formula, system, method, remark, isotropic part of the ²⁹Si hyperfine tensor [MHz], axial spin-dipolar term b of the ²⁹Si A-tensor (A∥ = a_iso + 2b) [MHz]
c-Si, "defect pair of interstitial N and interstitial O, charge 0, spin 1/2, about Cs symmetry, nucleus: Si with 4 Si at 2.36 to 2.43 Å, 5.63 Å from the atom with the most spin", PBEsol on HSE06 geometries, this charge is never the stable one; the isotropic part lacks core polarization, -78.4, -4.97